Calculated properties

Task: estimate the MS2 result for AlBP2 [P-4m2] (+0.5% biaxial strain in the (001) plane).
Answer: calculated lowest direct bandgap 1.241 eV